EAM (force field) run on PdPtZr6 (space group Pm-3, no. 200) finished: volume = 21.7 Å³ per atom
DFT (LDA) run on NaPSr (space group F-43m, no. 216) finished: volume = 27.4 Å³ per atom